First-principles data

RPA@r²SCAN predicts that the zinc zirconium oxide Zn$_6$ZrO$_8$ in #225 has an E$_f$ of -1.92 eV/atom.